BaVTeO6 (P-31c, #163) by r2SCAN meta-GGA -> √⟨u²⟩ per Cartesian component for Ba at 0 K 0.040 Å, √⟨u²⟩ per Cartesian component for V at 0 K 0.040 Å, √⟨u²⟩ per Cartesian component for Te at 0 K 0.032 Å, √⟨u²⟩ per Cartesian component for O at 0 K 0.058 Å
Tm(OH)2Cl (P2_1/m, #11) by r²SCAN+rVV10 -> √⟨u²⟩ per Cartesian component for Tm at 0 K 0.032 Å, √⟨u²⟩ per Cartesian component for O at 0 K 0.056 Å, √⟨u²⟩ per Cartesian component for H at 0 K 0.137 Å, √⟨u²⟩ per Cartesian component for Cl at 0 K 0.055 Å
MgP2 (P4_32_12, #96) by r2SCAN meta-GGA -> √⟨u²⟩ per Cartesian component for Mg at 0 K 0.060 Å, √⟨u²⟩ per Cartesian component for P at 0 K 0.053 Å
defect chalcopyrite cadmium gallium sulfide by r2SCAN meta-GGA -> √⟨u²⟩ per Cartesian component for Cd at 0 K 0.045 Å, √⟨u²⟩ per Cartesian component for Ga at 0 K 0.044 Å, √⟨u²⟩ per Cartesian component for S at 0 K 0.053 Å
RbInTe2 (I4/mcm) by r²SCAN+rVV10 -> √⟨u²⟩ per Cartesian component for Rb at 0 K 0.055 Å, √⟨u²⟩ per Cartesian component for In at 0 K 0.044 Å, √⟨u²⟩ per Cartesian component for Te at 0 K 0.044 Å
Sr3Fe2O5Cl2 (I4/mmm) by r²SCAN+U -> √⟨u²⟩ per Cartesian component for Sr at 0 K 0.043 Å, √⟨u²⟩ per Cartesian component for Fe at 0 K 0.038 Å, √⟨u²⟩ per Cartesian component for O at 0 K 0.061 Å, √⟨u²⟩ per Cartesian component for Cl at 0 K 0.056 Å
tetragonal titanium dodecaberyllide by r2SCAN meta-GGA -> √⟨u²⟩ per Cartesian component for Ti at 0 K 0.038 Å, √⟨u²⟩ per Cartesian component for Be at 0 K 0.063 Å
orthorhombic neodymium sesquisulfide by r2SCAN meta-GGA -> √⟨u²⟩ per Cartesian component for Nd at 0 K 0.035 Å, √⟨u²⟩ per Cartesian component for S at 0 K 0.051 Å